DFT results

Measurements on ZrS2 (P-3m1) find a band gap of 1.68 eV (1T).
Task: estimate the CAM-B3LYP result for 1T-zirconium disulfide (#164) (geometry optimized at the r²SCAN+rVV10 level).
Answer: calculated energy gap 4.34 eV

Experimentally, CdMoTeO6 (P-421m) has a band gap of 3.59 eV (tetragonal).
Task: estimate the PBE+D3 result for CdMoTeO6 (P-421m) (remark: D3 may have made this false).
Answer: calculated energy gap 3.09 eV